Computed values

* Y2Sc3In3N8 [P-4m2], P substituting for N (next to 2 In, 2 Sc and 2 Y), 1 in 16: r²SCAN cell parameter a 4.759 angstrom, lattice constant c 9.365 angstrom, average bond length at the dopant site (6 nearest neighbors) 2.501 angstrom, relative change in mean atomic volume 4.124 %
* MnGaGe [P4/nmm, No. 129], Cu dopant on a Ge site (Cu_Ge), 1 in 8: GGA-PBEsol cell parameter a 3.838 angstrom, lattice constant c 5.834 angstrom, average bond length at the dopant site (9 nearest neighbors) 2.529 angstrom, relative change in mean atomic volume -0.722 %
* BaMoSbO6 [P312, No. 149]: r²SCAN cell parameter a 5.373 angstrom, lattice constant c 5.632 angstrom, D_calc 5.319 g cm⁻³, average nearest-neighbor distance 2.052 angstrom, smallest interatomic separation 1.958 angstrom
* ZrRuPdGa [I-4m2, No. 119]: r²SCAN cell parameter a 4.240 angstrom, lattice constant c 7.041 angstrom, D_calc 9.667 g cm⁻³, average nearest-neighbor distance 2.755 angstrom, smallest interatomic separation 2.755 angstrom